Computed values

Task: estimate the DFT (r2SCAN) result for Ni2ZnGe3 in Pn-3m.
Answer: crystallographic density Dx 7.50 g cm⁻³, formation energy with respect to competing phases 19 meV atom⁻¹, E_coh per atom 3.91 eV per atom and total density of states (TDOS) at EF 0.31 per eV per atom